Relaxed structures from a DFT study of Ru(EtCp)2 adsorbed on Ru(10-15) precovered with 5.9 O per nm²

They can include metastable forms and reference structures, such as a clean host or a free molecule. Learned potentials proposed many of the starting structures, and made any amorphous part.

A slab (C14H18O10Ru101), relaxed in rev-vdW-DF2 with the first 50 atoms held:
143
Lattice="14.2115 0 0 -6.4626 11.9131 0 0 0 27.5" pbc="T T F"
Ru 7.378 0.919 6
Ru 6.086 3.301 6
Ru 4.793 5.684 6
Ru 3.501 8.067 6
Ru 2.208 10.449 6
Ru 0.273 0.148 6.134
Ru -1.02 2.53 6.134
Ru -2.312 4.913 6.134
Ru -3.605 7.296 6.134
Ru -4.897 9.678 6.134
Ru 4.793 1.058 6.803
Ru 3.501 3.441 6.803
Ru 2.208 5.824 6.803
Ru 0.916 8.206 6.803
Ru -0.377 10.589 6.803
Ru 11.899 0.287 6.937
Ru 10.607 2.67 6.937
Ru 9.314 5.053 6.937
Ru 8.022 7.435 6.937
Ru 6.729 9.818 6.937
Ru 2.208 1.198 7.607
Ru 0.916 3.581 7.607
Ru -0.377 5.963 7.607
Ru -1.669 8.346 7.607
Ru -2.962 10.729 7.607
Ru 9.314 0.427 7.741
Ru 8.022 2.81 7.741
Ru 6.729 5.192 7.741
Ru 5.437 7.575 7.741
Ru 4.144 9.957 7.741
Ru -0.377 1.338 8.41
Ru -1.669 3.72 8.41
Ru -2.962 6.103 8.41
Ru -4.254 8.485 8.41
Ru -5.547 10.868 8.41
Ru 6.729 0.567 8.544
Ru 5.437 2.949 8.544
Ru 4.144 5.332 8.544
Ru 2.852 7.714 8.544
Ru 1.559 10.097 8.544
Ru 11.25 1.477 9.214
Ru 9.957 3.86 9.214
Ru 8.665 6.242 9.214
Ru 7.372 8.625 9.214
Ru 6.08 11.008 9.214
Ru 4.144 0.706 9.348
Ru 2.852 3.089 9.348
Ru 1.559 5.471 9.348
Ru 0.267 7.854 9.348
Ru -1.026 10.237 9.348
Ru 8.663 1.617 10.023
Ru 7.371 3.993 9.98
Ru 6.087 6.378 9.992
Ru 4.792 8.765 10.027
Ru 3.494 11.144 10.031
Ru 1.575 0.851 10.132
Ru 0.281 3.232 10.135
Ru -1.011 5.617 10.136
Ru -2.297 7.999 10.132
Ru -3.598 10.386 10.128
Ru 6.077 1.767 10.765
Ru 4.786 4.118 10.793
Ru 3.482 6.505 10.797
Ru 2.198 8.909 10.784
Ru 0.903 11.295 10.795
Ru 13.145 0.962 10.939
Ru 11.865 3.342 10.938
Ru 10.588 5.739 10.926
Ru 9.268 8.121 10.931
Ru 7.971 10.502 10.938
Ru 2.169 4.265 11.614
Ru 0.886 6.646 11.611
Ru -0.418 9.034 11.635
Ru -1.708 11.395 11.602
Ru 3.463 1.89 11.665
Ru 9.299 3.54 11.718
Ru 8.028 5.85 11.708
Ru 10.575 1.152 11.839
Ru 6.725 8.21 11.845
Ru 5.436 10.648 11.853
Ru -2.954 9.191 12.334
Ru -4.219 11.579 12.343
Ru 0.968 2.072 12.361
Ru -0.326 4.451 12.359
Ru 5.405 6.077 12.442
Ru -1.627 6.824 12.361
Ru 8.03 1.252 12.529
Ru 6.695 3.634 12.486
Ru 4.201 8.424 12.591
Ru 2.864 10.803 12.613
Ru 11.253 4.569 13.143
Ru 9.953 6.939 13.138
Ru 12.582 2.19 13.156
Ru 8.685 9.348 13.157
Ru 7.419 11.73 13.162
Ru 5.479 1.445 13.286
Ru 4.248 3.761 13.34
Ru 1.516 8.598 13.292
Ru 2.83 6.145 13.351
Ru 0.253 10.881 13.377
O 9.633 0.675 13.578
O 5.82 7.667 13.607
O 4.507 10.149 13.587
O -1.286 3.943 14.039
O -2.594 6.313 14.044
O 0.032 1.563 14.055
O -3.896 8.663 14.062
O -5.126 11.087 14.065
H 8.005 5.519 14.548
O 3.353 4.787 14.621
O 1.793 7.316 14.56
H -2.182 9.77 14.847
C 4.714 0.057 14.948
H 9.985 3.563 14.87
C -1.434 10.553 14.946
H 3.698 0.439 15.066
Ru 6.472 3.001 15.054
C 5.935 0.765 15.32
C 7.57 4.907 15.339
H 5.482 5.734 15.517
C -0.126 10.357 15.485
H 2.968 10.186 15.552
C 0.51 11.63 15.573
H 8.836 0.742 15.658
H 0.277 9.407 15.834
C 6.242 5.036 15.858
C 9.712 3.54 15.952
H 5.749 1.591 16.107
C 8.267 3.887 16.079
C 1.819 11.907 16.244
H 9.893 2.506 16.282
H 10.451 5.55 16.404
C 2.697 10.685 16.494
H 11.658 4.263 16.599
C 10.598 4.514 16.743
C 6.091 4.083 16.913
C 7.342 3.383 17.047
H 3.635 10.985 16.981
H 2.2 9.948 17.143
H 8.049 0.473 17.216
H 5.192 3.931 17.505
H 7.557 2.594 17.765
H 10.367 4.466 17.817

A slab (C14H18O10Ru101), relaxed in rev-vdW-DF2 with the first 50 atoms held:
143
Lattice="14.2115 0 0 -6.4626 11.9131 0 0 0 27.5" pbc="T T F"
Ru 7.378 0.919 6
Ru 6.086 3.301 6
Ru 4.793 5.684 6
Ru 3.501 8.067 6
Ru 2.208 10.449 6
Ru 0.273 0.148 6.134
Ru -1.02 2.53 6.134
Ru -2.312 4.913 6.134
Ru -3.605 7.296 6.134
Ru -4.897 9.678 6.134
Ru 4.793 1.058 6.803
Ru 3.501 3.441 6.803
Ru 2.208 5.824 6.803
Ru 0.916 8.206 6.803
Ru -0.377 10.589 6.803
Ru 11.899 0.287 6.937
Ru 10.607 2.67 6.937
Ru 9.314 5.053 6.937
Ru 8.022 7.435 6.937
Ru 6.729 9.818 6.937
Ru 2.208 1.198 7.607
Ru 0.916 3.581 7.607
Ru -0.377 5.963 7.607
Ru -1.669 8.346 7.607
Ru -2.962 10.729 7.607
Ru 9.314 0.427 7.741
Ru 8.022 2.81 7.741
Ru 6.729 5.192 7.741
Ru 5.437 7.575 7.741
Ru 4.144 9.957 7.741
Ru -0.377 1.338 8.41
Ru -1.669 3.72 8.41
Ru -2.962 6.103 8.41
Ru -4.254 8.485 8.41
Ru -5.547 10.868 8.41
Ru 6.729 0.567 8.544
Ru 5.437 2.949 8.544
Ru 4.144 5.332 8.544
Ru 2.852 7.714 8.544
Ru 1.559 10.097 8.544
Ru 11.25 1.477 9.214
Ru 9.957 3.86 9.214
Ru 8.665 6.242 9.214
Ru 7.372 8.625 9.214
Ru 6.08 11.008 9.214
Ru 4.144 0.706 9.348
Ru 2.852 3.089 9.348
Ru 1.559 5.471 9.348
Ru 0.267 7.854 9.348
Ru -1.026 10.237 9.348
Ru 8.663 1.616 10.026
Ru 7.371 3.992 9.978
Ru 6.094 6.381 10.01
Ru 4.793 8.765 10.024
Ru 3.493 11.146 10.031
Ru 1.578 0.844 10.136
Ru 0.282 3.232 10.141
Ru -1.015 5.627 10.139
Ru -2.303 7.984 10.12
Ru -3.611 10.387 10.108
Ru 6.078 1.768 10.761
Ru 4.785 4.116 10.796
Ru 3.477 6.505 10.804
Ru 2.199 8.91 10.784
Ru 0.902 11.296 10.792
Ru 13.14 0.965 10.944
Ru 11.864 3.337 10.942
Ru 10.594 5.732 10.901
Ru 9.284 8.127 10.947
Ru 7.96 10.504 10.914
Ru 2.167 4.267 11.616
Ru 0.881 6.648 11.608
Ru -0.41 9.016 11.621
Ru -1.718 11.41 11.587
Ru 3.462 1.892 11.66
Ru 9.307 3.548 11.718
Ru 8.049 5.851 11.699
Ru 10.573 1.153 11.85
Ru 6.74 8.225 11.836
Ru 5.456 10.653 11.857
Ru -2.939 9.21 12.28
Ru -4.27 11.501 12.348
Ru 0.969 2.065 12.363
Ru -0.331 4.459 12.364
Ru -1.715 6.836 12.38
Ru 8.023 1.257 12.546
Ru 6.698 3.636 12.488
Ru 5.402 6.08 12.455
Ru 4.203 8.432 12.592
Ru 2.863 10.799 12.617
Ru 12.577 2.188 13.16
Ru 11.248 4.591 13.154
Ru 9.9 7.032 13.201
Ru 8.756 9.295 13.212
Ru 7.449 11.716 13.182
Ru 5.464 1.433 13.276
Ru 4.25 3.771 13.34
Ru 1.515 8.601 13.29
Ru 0.224 10.87 13.348
Ru 2.832 6.149 13.354
O 9.62 0.668 13.586
O 5.828 7.673 13.597
O 4.517 10.158 13.583
O -1.284 3.947 14.035
O 0.031 1.565 14.055
O -2.636 6.333 14.086
O -5.11 11.07 14.132
O 3.358 4.792 14.625
H 7.965 5.515 14.599
O 1.785 7.314 14.557
O 9.31 8.128 14.646
H -2.381 9.814 14.682
H 9.971 3.583 14.807
C -1.595 10.567 14.806
C 4.595 0.088 14.864
H 3.59 0.482 15.027
Ru 6.467 2.953 15.036
C 5.833 0.721 15.314
C 7.551 4.863 15.366
C -0.322 10.292 15.395
H 2.832 10.085 15.502
C 0.363 11.538 15.548
H 5.456 5.656 15.609
H 8.696 0.619 15.749
H 0.021 9.314 15.732
C 9.714 3.492 15.89
C 6.231 4.958 15.913
H 5.677 1.524 16.114
H 9.901 2.437 16.147
C 8.271 3.824 16.055
C 1.657 11.752 16.274
H 10.45 5.473 16.45
C 2.519 10.509 16.468
H 11.665 4.18 16.561
C 10.605 4.42 16.728
C 6.112 3.969 16.938
C 7.371 3.275 17.022
H 1.991 9.725 17.031
H 3.435 10.763 17.02
H 7.867 0.257 17.269
H 5.225 3.787 17.541
H 7.608 2.464 17.707
H 10.383 4.309 17.8

A slab (C14H18O10Ru101), relaxed in rev-vdW-DF2 with the first 50 atoms held:
143
Lattice="14.2115 0 0 -6.4626 11.9131 0 0 0 27.5" pbc="T T F"
Ru 7.378 0.919 6
Ru 6.086 3.301 6
Ru 4.793 5.684 6
Ru 3.501 8.067 6
Ru 2.208 10.449 6
Ru 0.273 0.148 6.134
Ru -1.02 2.53 6.134
Ru -2.312 4.913 6.134
Ru -3.605 7.296 6.134
Ru -4.897 9.678 6.134
Ru 4.793 1.058 6.803
Ru 3.501 3.441 6.803
Ru 2.208 5.824 6.803
Ru 0.916 8.206 6.803
Ru -0.377 10.589 6.803
Ru 11.899 0.287 6.937
Ru 10.607 2.67 6.937
Ru 9.314 5.053 6.937
Ru 8.022 7.435 6.937
Ru 6.729 9.818 6.937
Ru 2.208 1.198 7.607
Ru 0.916 3.581 7.607
Ru -0.377 5.963 7.607
Ru -1.669 8.346 7.607
Ru -2.962 10.729 7.607
Ru 9.314 0.427 7.741
Ru 8.022 2.81 7.741
Ru 6.729 5.192 7.741
Ru 5.437 7.575 7.741
Ru 4.144 9.957 7.741
Ru -0.377 1.338 8.41
Ru -1.669 3.72 8.41
Ru -2.962 6.103 8.41
Ru -4.254 8.485 8.41
Ru -5.547 10.868 8.41
Ru 6.729 0.567 8.544
Ru 5.437 2.949 8.544
Ru 4.144 5.332 8.544
Ru 2.852 7.714 8.544
Ru 1.559 10.097 8.544
Ru 11.25 1.477 9.214
Ru 9.957 3.86 9.214
Ru 8.665 6.242 9.214
Ru 7.372 8.625 9.214
Ru 6.08 11.008 9.214
Ru 4.144 0.706 9.348
Ru 2.852 3.089 9.348
Ru 1.559 5.471 9.348
Ru 0.267 7.854 9.348
Ru -1.026 10.237 9.348
Ru 8.672 1.627 10.021
Ru 7.355 3.992 9.981
Ru 6.097 6.391 10.007
Ru 4.795 8.765 9.995
Ru 3.505 11.148 10.001
Ru 1.563 0.852 10.14
Ru 0.286 3.232 10.135
Ru -1.012 5.618 10.134
Ru -2.305 7.992 10.136
Ru -3.595 10.389 10.129
Ru 6.074 1.742 10.796
Ru 4.784 4.137 10.796
Ru 3.507 6.538 10.788
Ru 2.208 8.904 10.789
Ru 0.897 11.285 10.798
Ru 13.164 0.981 10.929
Ru 11.868 3.369 10.931
Ru 10.606 5.753 10.93
Ru 9.271 8.106 10.934
Ru 7.993 10.496 10.926
Ru 3.449 1.856 11.602
Ru 2.172 4.264 11.646
Ru 0.884 6.643 11.64
Ru -0.44 9.037 11.6
Ru 6.702 8.262 11.733
Ru -1.697 11.416 11.669
Ru 10.576 1.11 11.75
Ru 9.347 3.478 11.78
Ru 8.004 5.931 11.786
Ru 5.396 10.63 11.756
Ru 0.965 2.058 12.364
Ru -0.336 4.437 12.361
Ru -1.604 6.848 12.367
Ru -2.944 9.198 12.353
Ru 2.848 10.841 12.437
Ru -4.232 11.584 12.357
Ru 7.963 1.189 12.49
Ru 6.692 3.598 12.495
Ru 5.403 5.982 12.519
Ru 4.082 8.474 12.539
Ru 12.526 2.188 13.142
Ru 8.661 9.319 13.146
Ru 7.345 11.691 13.131
O 8.292 4.484 13.189
Ru 11.307 4.572 13.152
Ru 9.989 6.981 13.151
Ru 5.491 1.405 13.299
Ru 4.131 3.91 13.287
Ru 1.64 8.477 13.281
Ru 0.275 10.983 13.302
Ru 3.007 6.266 13.351
O -0.03 1.518 14.018
O -2.563 6.327 14.041
O -5.205 11.068 14.044
O -1.262 3.91 14.068
O -3.891 8.712 14.072
O 4.61 5.539 14.358
O 3.273 8.009 14.353
O 4.634 2.509 14.53
O 0.748 9.672 14.516
H 3.901 0.063 14.998
H -2.402 9.343 15.579
C -1.831 11.521 15.667
H 1.144 2.895 16.038
C -1.799 10.129 16.028
H 2.786 2.24 16.248
H 1.006 0.433 16.311
C 5.571 0.302 16.521
H 5.766 1.371 16.518
C 1.817 2.393 16.747
H 0.414 8.236 16.977
C -0.822 9.946 17.06
C 1.212 1.062 17.192
C -0.273 11.238 17.364
H -1.235 7.911 17.509
H 1.976 3.073 17.597
C -0.4 8.621 17.619
H 0.229 1.249 17.667
H -5.103 10.084 17.77
Ru -2.442 11.293 17.751
H 0.494 11.445 18.107
C 2.047 0.276 18.16
C -4.473 10.763 18.342
C 3.008 0.781 19.102
C 0.074 8.662 19.071
H 3.297 1.823 19.217
H 0.956 9.309 19.189
H 0.354 7.658 19.417
C -3.567 10.396 19.39
H -0.717 9.049 19.731
H -3.395 9.39 19.764
C -2.933 11.595 19.859
H -2.192 11.659 20.652

A slab (C14H18O10Ru101), relaxed in rev-vdW-DF2 with the first 50 atoms held:
143
Lattice="14.2115 0 0 -6.4626 11.9131 0 0 0 27.5" pbc="T T F"
Ru 7.378 0.919 6
Ru 6.086 3.302 6
Ru 4.793 5.684 6
Ru 3.501 8.067 6
Ru 2.208 10.449 6
Ru 0.273 0.148 6.134
Ru -1.02 2.53 6.134
Ru -2.312 4.913 6.134
Ru -3.605 7.296 6.134
Ru -4.897 9.678 6.134
Ru 4.793 1.058 6.804
Ru 3.501 3.441 6.804
Ru 2.208 5.824 6.804
Ru 0.916 8.206 6.804
Ru -0.377 10.589 6.804
Ru 11.899 0.288 6.937
Ru 10.607 2.67 6.937
Ru 9.314 5.053 6.937
Ru 8.022 7.435 6.937
Ru 6.729 9.818 6.937
Ru 2.208 1.198 7.607
Ru 0.916 3.581 7.607
Ru -0.377 5.963 7.607
Ru -1.669 8.346 7.607
Ru -2.962 10.728 7.607
Ru 9.314 0.427 7.741
Ru 8.022 2.81 7.741
Ru 6.729 5.192 7.741
Ru 5.437 7.575 7.741
Ru 4.144 9.958 7.741
Ru -0.377 1.338 8.41
Ru -1.669 3.72 8.41
Ru -2.962 6.103 8.41
Ru -4.254 8.485 8.41
Ru -5.547 10.868 8.41
Ru 6.729 0.567 8.544
Ru 5.437 2.949 8.544
Ru 4.144 5.332 8.544
Ru 2.852 7.714 8.544
Ru 1.559 10.097 8.544
Ru 11.25 1.477 9.214
Ru 9.957 3.86 9.214
Ru 8.665 6.242 9.214
Ru 7.372 8.625 9.214
Ru 6.08 11.008 9.214
Ru 4.144 0.706 9.348
Ru 2.852 3.089 9.348
Ru 1.559 5.471 9.348
Ru 0.267 7.854 9.348
Ru -1.026 10.237 9.348
Ru 8.672 1.627 10.021
Ru 7.355 3.992 9.981
Ru 6.097 6.391 10.007
Ru 4.795 8.765 9.994
Ru 3.504 11.148 10.001
Ru 1.563 0.852 10.14
Ru 0.287 3.232 10.135
Ru -1.012 5.618 10.134
Ru -2.305 7.992 10.136
Ru -3.595 10.389 10.129
Ru 6.074 1.741 10.796
Ru 4.784 4.137 10.797
Ru 3.507 6.538 10.788
Ru 2.208 8.904 10.789
Ru 0.897 11.285 10.797
Ru 13.164 0.981 10.929
Ru 11.868 3.369 10.931
Ru 10.606 5.753 10.93
Ru 9.271 8.106 10.933
Ru 7.993 10.496 10.925
Ru 3.449 1.855 11.602
Ru 2.172 4.264 11.646
Ru 0.885 6.643 11.64
Ru -0.44 9.037 11.6
Ru 10.575 1.11 11.75
Ru 6.701 8.262 11.733
Ru -1.697 11.416 11.67
Ru 9.347 3.478 11.78
Ru 8.003 5.931 11.786
Ru 5.396 10.629 11.756
Ru 0.965 2.057 12.364
Ru -0.336 4.437 12.361
Ru -1.604 6.848 12.367
Ru -2.944 9.198 12.353
Ru 2.848 10.841 12.437
Ru -4.232 11.584 12.357
Ru 7.962 1.189 12.49
Ru 6.693 3.598 12.495
Ru 5.402 5.981 12.52
Ru 4.083 8.474 12.539
Ru 12.525 2.188 13.142
Ru 8.66 9.319 13.146
Ru 7.344 11.69 13.13
O 8.292 4.484 13.189
Ru 11.307 4.572 13.152
Ru 9.988 6.981 13.15
Ru 5.49 1.404 13.298
Ru 4.131 3.907 13.289
Ru 1.641 8.477 13.281
Ru 0.275 10.983 13.302
Ru 3.008 6.266 13.351
O -0.031 1.518 14.018
O -2.563 6.327 14.041
O -5.206 11.067 14.043
O -1.263 3.909 14.067
O -3.892 8.712 14.071
O 4.61 5.537 14.358
O 3.273 8.009 14.353
O 4.63 2.501 14.531
O 0.749 9.673 14.517
H 3.889 0.017 14.999
H -2.38 9.295 15.567
C -1.849 11.482 15.679
C -1.796 10.088 16.028
H 1.124 2.839 16.055
H 0.966 0.372 16.302
H 2.759 2.161 16.251
C 5.531 0.271 16.548
H 5.707 1.344 16.554
C 1.794 2.32 16.755
H 0.444 8.229 16.99
C -0.828 9.912 17.07
C 1.174 0.992 17.189
C -0.305 11.212 17.391
H -1.208 7.865 17.487
H 1.966 2.989 17.613
C -0.389 8.591 17.622
H 0.193 1.185 17.663
H -5.134 10.002 17.71
Ru -2.48 11.224 17.753
H 0.448 11.426 18.145
C 1.999 0.189 18.151
C -4.517 10.673 18.304
C 2.943 0.68 19.118
C 0.057 8.623 19.082
H 0.922 9.287 19.225
H 3.225 1.72 19.258
H 0.352 7.62 19.421
C -3.624 10.289 19.358
H -0.755 8.983 19.732
H -3.453 9.276 19.714
C -3.003 11.481 19.86
H -2.274 11.533 20.665

A slab (C14H18O10Ru101), relaxed in rev-vdW-DF2 with the first 50 atoms held:
143
Lattice="14.2115 0 0 -6.4626 11.9131 0 0 0 27.5" pbc="T T F"
Ru 7.378 0.919 6
Ru 6.086 3.301 6
Ru 4.793 5.684 6
Ru 3.501 8.067 6
Ru 2.208 10.449 6
Ru 0.273 0.148 6.134
Ru -1.02 2.53 6.134
Ru -2.312 4.913 6.134
Ru -3.605 7.296 6.134
Ru -4.897 9.678 6.134
Ru 4.793 1.058 6.803
Ru 3.501 3.441 6.803
Ru 2.208 5.824 6.803
Ru 0.916 8.206 6.803
Ru -0.377 10.589 6.803
Ru 11.899 0.287 6.937
Ru 10.607 2.67 6.937
Ru 9.314 5.053 6.937
Ru 8.022 7.435 6.937
Ru 6.729 9.818 6.937
Ru 2.208 1.198 7.607
Ru 0.916 3.581 7.607
Ru -0.377 5.963 7.607
Ru -1.669 8.346 7.607
Ru -2.962 10.729 7.607
Ru 9.314 0.427 7.741
Ru 8.022 2.81 7.741
Ru 6.729 5.192 7.741
Ru 5.437 7.575 7.741
Ru 4.144 9.957 7.741
Ru -0.377 1.338 8.41
Ru -1.669 3.72 8.41
Ru -2.962 6.103 8.41
Ru -4.254 8.485 8.41
Ru -5.547 10.868 8.41
Ru 6.729 0.567 8.544
Ru 5.437 2.949 8.544
Ru 4.144 5.332 8.544
Ru 2.852 7.714 8.544
Ru 1.559 10.097 8.544
Ru 11.25 1.477 9.214
Ru 9.957 3.86 9.214
Ru 8.665 6.242 9.214
Ru 7.372 8.625 9.214
Ru 6.08 11.008 9.214
Ru 4.144 0.706 9.348
Ru 2.852 3.089 9.348
Ru 1.559 5.471 9.348
Ru 0.267 7.854 9.348
Ru -1.026 10.237 9.348
Ru 8.709 1.626 10.024
Ru 7.387 4.006 10.027
Ru 6.075 6.382 9.99
Ru 4.794 8.772 10.006
Ru 3.501 11.166 10.019
Ru 1.551 0.832 10.104
Ru 0.268 3.243 10.123
Ru -1.015 5.592 10.112
Ru -2.333 8.002 10.107
Ru -3.594 10.38 10.193
Ru 6.065 1.752 10.812
Ru 4.761 4.12 10.816
Ru 3.487 6.535 10.794
Ru 2.198 8.883 10.802
Ru 0.883 11.283 10.814
Ru 13.176 0.976 10.937
Ru 11.883 3.354 10.902
Ru 9.273 8.138 10.907
Ru 8.006 10.493 10.913
Ru 10.586 5.752 10.95
Ru 2.179 4.308 11.581
Ru -0.365 9.068 11.632
Ru -1.674 11.417 11.641
Ru 3.52 1.912 11.664
Ru 9.322 3.537 11.705
Ru 0.921 6.635 11.665
Ru 5.422 10.646 11.722
Ru 7.997 5.861 11.751
Ru 6.699 8.288 11.761
Ru 10.598 1.115 11.88
Ru 0.873 2.062 12.345
Ru -1.654 6.78 12.315
Ru -0.425 4.417 12.38
Ru -4.252 11.578 12.432
Ru 7.987 1.285 12.457
Ru 6.704 3.65 12.464
Ru 5.414 6.015 12.468
Ru 4.105 8.354 12.493
Ru -3.028 9.155 12.458
Ru 2.819 10.785 12.466
Ru 12.646 2.232 13.172
Ru 11.289 4.706 13.215
Ru 9.885 6.827 13.234
Ru 8.626 9.272 13.174
Ru 7.328 11.748 13.163
O 2.482 1.468 13.333
Ru 2.873 6.238 13.286
O -1.337 8.468 13.288
Ru 1.672 8.533 13.297
Ru 5.569 1.477 13.384
Ru 4.249 3.824 13.358
Ru 0.329 11.045 13.368
Ru 7.25 7.165 14.031
C 4.215 11.729 13.951
O -1.23 3.961 14.149
O -5.277 11.024 14.09
O -3.966 8.59 14.161
H 8.618 1.87 14.299
C 5.521 11.103 14.317
H 3.306 11.157 14.343
C 10.716 1.198 14.44
H 5.59 10.032 14.5
O 3.277 5.024 14.611
O 0.954 9.594 14.609
O 5.049 2.777 14.734
O 10.553 5.645 14.666
O 6.271 0.305 14.76
C 9.513 1.923 14.981
H 9.728 3.003 15.048
C 12.75 0.164 15.059
C 12.004 1.414 15.065
H 3.887 9.144 15.321
H 5.784 4.956 15.576
H 8.497 4.959 15.562
C 6.428 5.825 15.706
C 7.849 5.814 15.721
H 12.163 2.202 15.806
H 7.057 11.842 15.799
H 3.876 6.753 15.979
C 5.967 7.151 16.011
C 8.293 7.151 15.994
H 9.326 7.476 16.084
C 7.135 7.976 16.142
H 8.792 0.297 16.255
C 9.064 1.36 16.335
C 4.063 8.875 16.375
H 7.144 9.035 16.391
C 4.573 7.445 16.473
H 8.174 1.898 16.689
H 4.76 9.606 16.815
H 3.097 8.97 16.89
H 9.864 1.467 17.083
H 4.573 7.138 17.538

A slab (O10Ru100), relaxed in rev-vdW-DF2 with the first 50 atoms held:
110
Lattice="14.2115 0 0 -6.4626 11.9131 0 0 0 27.5" pbc="T T F"
Ru 7.378 0.919 6
Ru 6.086 3.301 6
Ru 4.793 5.684 6
Ru 3.501 8.067 6
Ru 2.208 10.449 6
Ru 0.273 0.148 6.134
Ru -1.02 2.53 6.134
Ru -2.312 4.913 6.134
Ru -3.605 7.296 6.134
Ru -4.897 9.678 6.134
Ru 4.793 1.058 6.803
Ru 3.501 3.441 6.803
Ru 2.208 5.824 6.803
Ru 0.916 8.206 6.803
Ru -0.377 10.589 6.803
Ru 11.899 0.287 6.937
Ru 10.607 2.67 6.937
Ru 9.314 5.053 6.937
Ru 8.022 7.435 6.937
Ru 6.729 9.818 6.937
Ru 2.208 1.198 7.607
Ru 0.916 3.581 7.607
Ru -0.377 5.963 7.607
Ru -1.669 8.346 7.607
Ru -2.962 10.729 7.607
Ru 9.314 0.427 7.741
Ru 8.022 2.81 7.741
Ru 6.729 5.192 7.741
Ru 5.437 7.575 7.741
Ru 4.144 9.957 7.741
Ru -0.377 1.338 8.41
Ru -1.669 3.72 8.41
Ru -2.962 6.103 8.41
Ru -4.254 8.485 8.41
Ru -5.547 10.868 8.41
Ru 6.729 0.567 8.544
Ru 5.437 2.949 8.544
Ru 4.144 5.332 8.544
Ru 2.852 7.714 8.544
Ru 1.559 10.097 8.544
Ru 11.25 1.477 9.214
Ru 9.957 3.86 9.214
Ru 8.665 6.242 9.214
Ru 7.372 8.625 9.214
Ru 6.08 11.008 9.214
Ru 4.144 0.706 9.348
Ru 2.852 3.089 9.348
Ru 1.559 5.471 9.348
Ru 0.267 7.854 9.348
Ru -1.026 10.237 9.348
Ru 8.662 1.611 10.005
Ru 7.371 3.993 9.999
Ru 6.086 6.378 10.004
Ru 4.794 8.768 10.03
Ru 3.489 11.145 10.014
Ru 1.58 0.85 10.132
Ru 0.282 3.234 10.132
Ru -1.01 5.619 10.136
Ru -2.304 8.002 10.135
Ru -3.59 10.381 10.139
Ru 6.073 1.772 10.767
Ru 4.795 4.126 10.788
Ru 3.485 6.506 10.809
Ru 2.203 8.917 10.788
Ru 0.925 11.3 10.784
Ru 13.136 0.968 10.945
Ru 11.863 3.334 10.947
Ru 10.588 5.736 10.933
Ru 9.276 8.123 10.935
Ru 7.97 10.501 10.942
Ru 2.172 4.269 11.615
Ru 0.89 6.64 11.605
Ru -0.415 9.017 11.643
Ru -1.698 11.416 11.647
Ru 3.469 1.886 11.663
Ru 9.298 3.539 11.721
Ru 8.026 5.854 11.73
Ru 10.607 1.16 11.82
Ru 6.725 8.216 11.846
Ru 5.441 10.655 11.842
Ru 0.972 2.071 12.355
Ru -0.324 4.453 12.359
Ru -1.619 6.827 12.361
Ru -2.91 9.21 12.368
Ru -4.196 11.595 12.362
Ru 6.693 3.61 12.465
Ru 5.417 6.078 12.469
Ru 7.957 1.259 12.559
Ru 4.216 8.436 12.593
Ru 2.836 10.712 12.675
Ru 11.246 4.561 13.145
Ru 9.948 6.945 13.138
Ru 5.503 1.434 13.21
Ru 12.585 2.194 13.165
Ru 8.69 9.346 13.153
Ru 0.28 10.914 13.222
Ru 7.418 11.732 13.16
Ru 4.22 3.753 13.294
Ru 1.494 8.614 13.306
Ru 2.808 6.171 13.375
O 9.577 0.667 13.502
O 5.828 7.679 13.6
O 4.525 10.178 13.581
O 0.042 1.564 14.044
O -1.289 3.95 14.031
O -2.604 6.306 14.024
O -3.872 8.679 14.04
O -5.131 11.085 14.047
O 3.356 4.736 14.573
O 1.78 7.322 14.567
